Calculated properties

- intermetallic Li5Co2Al3 [P4/mmm]: DFT (PBE) net spin moment 0.03 Bohr magnetons per atom
- LiZnTeCl [Pca2_1]: HSE06 hybrid DFT computed minimum direct energy gap 3.61 eV
- Li3SbSe4 [P-43m]: a fit to the RPA's screening (on r2SCAN's bands) range-separation parameter of the model dielectric function 1.07 Å⁻¹
- LiH6AsO6 [P31c]: r2SCAN+rVV10 mass density 3.09 g/cc, cohesive energy Ec 3.85 eV per atom
- lithium iron fluoride (LiFeF4) [C2]: DFT (PBE) computed Eg 1.01 eV
- double perovskite Sr2FeOsO6: r2SCAN meta-GGA largest site-resolved magnetic moment 3.82 μB, magnetization 0.00 T
- sodium nickel carbide (Na2NiC2) [P-3m1]: r2SCAN meta-GGA V/N 16.7 Å3/atom
- KNaSO4 [P3m1]: HSE06 hybrid DFT net spin moment 0.00 Bohr magnetons per atom
- Hf2PTe2 [P-3m1]: r2SCAN+rVV10 ΔHf -1.17 eV per atom
- lead mercury fluoride (PbHgF4) [I4_1/amd]: r2SCAN+rVV10 bulk modulus 94 GPa
- In2SbAs [I-42d]: r2SCAN with spin-orbit coupling Rashba coupling strength αR at the bottom of the conduction band in r2SCAN 0.01 eV Å, r2SCAN VBM valley splitting 0.000 meV
- ThNI [P4/nmm]: r2SCAN+rVV10 layer exfoliation energy 17.2 meV Å⁻²
- Nb6O12I7 [C2/m]: r2SCAN+rVV10 V/N 24.6 Å3/atom
- Rb7NaBaCu [P-3m1]: r2SCAN meta-GGA V/N 72.9 Å3/atom
- KBaAsO4 [Pnma]: r2SCAN meta-GGA net spin moment 0.00 Bohr magnetons per atom
- barium chromium tungsten oxide (Ba2CrWO6) [Fm-3m]: r2SCAN meta-GGA ΔHf -2.78 eV per atom